At the r2SCAN meta-GGA level, Ge₆Rh₇Sc₄ (Im3̄m, No. 229) shows a germanium 4p occupation number per atom of 2.9 and an occupied Ge 4p band centre relative to E_F of -3.46 eV. According to r2SCAN meta-GGA, Fe₃W (Fm3̄m, No. 225) has a ΔH_f of 0.12 eV atom⁻¹. At the r2SCAN+U level, F₆FeTi (C2, No. 5) shows a net magnetization of 0.00 μ_B/atom. At the r2SCAN+rVV10 level, MgNa₂Se₄Sn (C2, No. 5) shows an electric field gradient V_zz at Mg of -1.72 ×10²¹ V/m², a magnesium electric field gradient (EFG) asymmetry parameter of 0.96, an abs(C_Q) for Mg of 8.29 MHz, a highest ν_NQR(Mg) of 2.20 MHz, an electric field gradient V_zz at Sn of 6.46 ×10²¹ V/m² and a tin electric field gradient (EFG) asymmetry parameter of 0.32. At the r2SCAN meta-GGA level, YNiZn4 (Pmma) shows a reflectivity at 450 nm of 55 %, a reflectivity at 550 nm of 52 %, a reflectivity at 633 nm of 55 % and a reflectivity at 650 nm of 56 %. According to r2SCAN meta-GGA, AcBiO₈V₂ (I4̄m2, No. 119) has a m_e* of 1.70 m₀. According to r2SCAN + SOC, F₈PaRb₂Tl (I4̄m2, No. 119) has a spin-orbit-induced spin splitting in the valence band of 1 meV and an energy separation of the spin-split conduction bands of 40 meV. At the r2SCAN meta-GGA level, Ag₃BaPd₂ (P6/mmm, No. 191) shows an incompressibility of 82 GPa.